At the GGA-PBEsol level, Mg₂ZnCd₃Se₄Te₂ (Cm) shows an electron effective mass of 0.09 m0. At the GGA-PBEsol level, TaWRu₄Ir₂ (C2/m) shows a room-temperature resistivity of 10 μΩ cm.